Calculated properties

Q: What does r2SCAN give for La2PtP2 (P63/mmc)?
A: The Re εr at 633 nm wavelength is 7.7 and the imaginary permittivity ε″ at 633 nm is 11.

Task: estimate the r2SCAN result for orthorhombic Sc₅GeBi₂ (Pnma).
Answer: total magnetic moment per atom 0.21 μ_B/atom

Q: What does r2SCAN give for the Mössbauer hyperfine parameters of 119Sn in rhombohedral BaPd₄In₂Sn (R3̄m)?
A: The Sn isomer shift δ (vs. CaSnO₃ or SnO₂) is 1.60 mm/s, the electric quadrupole splitting at the tin nucleus is -0.17 mm/s, the Vzz(Sn) is 2.08 ×10²¹ V/m² and the EFG asymmetry parameter η at the Sn site is 0.00.

Q: What does r²SCAN+U give for tetragonal Sr₂CrTaO₆ (I4/m)?
A: The splitting between the top valence band and the next same-spin band is 0.27 eV.

Q: What does r²SCAN shifted to the HSE06 gap give for trigonal Li₂TcF₆ (P3̄1m)?
A: The direct absorption onset at α = 1 μm⁻¹ is 4.54 eV, the calculated excess of the optical onset over the energy gap is 0.05 eV, the direct absorption onset at α = 10 μm⁻¹ is 7.20 eV, the coefficient of direct absorption for 589 nm light is 0.00 per μm and the photovoltaic efficiency limit of a 0.5 μm film from direct optical transitions is 0.0 %.

Q: What does r2SCAN give for tetragonal Sr₂Pt₄CuSb₃ (P4̄m2)?
A: The crystal density is 10.4 g/cm3.

Q: What does r2SCAN give for tetragonal Ni₅Zn₄In (P4/mmm)?
A: The ratio of absorption cross-section to particle volume for a small sphere suspended in water at wavelengths of 400 to 700 nm is 26 μm²/μm³ and the ratio of absorption cross-section to particle volume for a small sphere suspended in water at wavelengths of 700 to 1350 nm is 6.1 μm²/μm³.

Q: What does r2SCAN give for monoclinic Cu₄Al (P2₁/m)?
A: The Vzz(Al) is 0.13 ×10²¹ V/m², the EFG asymmetry parameter η at the Al site is 0.98, the absolute value of the nuclear quadrupole coupling constant of aluminum is 0.459 MHz and the highest pure quadrupole resonance frequency of aluminum is 0.122 MHz.